ZrTaNb2 (Fm-3m); DFT-LDA; atomic volume 18 A^3/atom